compound  space group  theory  mean linear thermal expansion at 300 K by r2SCAN+U [10⁻⁶/K]  mean linear thermal expansion from 300 to 1000 K by r2SCAN+U [10⁻⁶/K]  mean Grüneisen parameter at 300 K by r2SCAN+U  thermal pressure coefficient at 300 K by r2SCAN+U [MPa/K]  experiment
CuO  P4_2/m  r²SCAN+U, quasi-harmonic to first order  6.8  8.3  1.09  3.54  CuO (C2/c): linear thermal expansion coefficient = 9.3 10⁻⁶/K (mean)